Simulation summary

compound & space group & method & ρ(300 K) for 8 nm × 8 nm wire [μΩ cm] \\
\hline
orthorhombic Y3SiSe2 & Immm & PBEsol & 29.7 \\